Calculations on holes in Sr5Si3 (I4/mcm) with HSE06+SOC yield a 600 K Seebeck coefficient when doped to 1e+18 carriers per cubic centimeter of 24 uV/K, a 600 K Seebeck coefficient when doped to 1e+19 carriers per cubic centimeter of 26 uV/K, a 600 K Seebeck coefficient when doped to 1e+20 carriers per cubic centimeter of 41 uV/K and a 600 K Seebeck coefficient when doped to 1e+21 carriers per cubic centimeter of 43 uV/K.
With HSE06+SOC, we obtain for hole transport in SrBiGaO₄ (Cmcm, orthorhombic) a 600 K Seebeck coefficient when doped to 1e+18 carriers per cubic centimeter of 721 uV/K, a 600 K Seebeck coefficient when doped to 1e+19 carriers per cubic centimeter of 523 uV/K, a 600 K Seebeck coefficient when doped to 1e+20 carriers per cubic centimeter of 328 uV/K and a 600 K Seebeck coefficient when doped to 1e+21 carriers per cubic centimeter of 152 uV/K.